{"compound": "Pd2Ti", "space_group": "I4/mmm", "system": "Cd atom occupying a Ti lattice site (Cd_Ti), 11.1% Cd doping", "method": "r²SCAN+SOC", "density of states N(E) averaged over approximately E_F ± 0.4 eV [states/eV per atom]": 0.591}
{"compound": "NiGe2", "space_group": "Fm-3m", "system": "neutral H in an interstitial position (H_i), supercell size: 24 atoms", "method": "DFT (PBEsol)", "density of states N(E) averaged over approximately E_F ± 0.4 eV [states/eV per atom]": 0.383}
{"compound": "Mg3Y3CuSi2", "space_group": "P-62m", "system": "neutral Cu-on-Y antisite, 27-atom cell", "method": "OFR2", "density of states N(E) averaged over approximately E_F ± 0.4 eV [states/eV per atom]": 0.353}
{"compound": "Zn3SrSb3", "space_group": "R-3", "system": "neutral Zn self-interstitial (Zn_i), supercell size: 28 atoms", "method": "hybrid DFT (HSE06)", "density of states N(E) averaged over approximately E_F ± 0.4 eV [states/eV per atom]": 0.200}
{"compound": "AlCuPd2", "space_group": "I4/mmm", "system": "Fe atom occupying a Pd lattice site (Fe_Pd), 25% Fe doping", "method": "DFT (PBEsol)", "density of states N(E) averaged over approximately E_F ± 0.4 eV [states/eV per atom]": 0.554, "spin polarisation in the vicinity of the Fermi level [%]": -50.54, "total spin magnetic moment of the cell [μB]": 2.052, "highest spin magnetic moment among all atomic sites [μB]": 2.226}
{"compound": "VSrO3", "space_group": "R-3m", "method": "DFT (PBEsol)", "density of states N(E) averaged over approximately E_F ± 0.4 eV [states/eV per atom]": 0.334}
{"compound": "Ga2ZnSr2", "space_group": "C2/m", "system": "neutral Zn vacancy defect (Vac_Zn), supercell size: 30 atoms", "method": "DFT (PBEsol)", "density of states N(E) averaged over approximately E_F ± 0.4 eV [states/eV per atom]": 0.645}
{"compound": "PtRhMo2", "space_group": "Pmm2", "system": "neutral Mo vacancy defect (Vac_Mo) (site 2 of 2), supercell size: 32 atoms", "method": "DFT (r2SCAN)", "density of states N(E) averaged over approximately E_F ± 0.4 eV [states/eV per atom]": 0.712}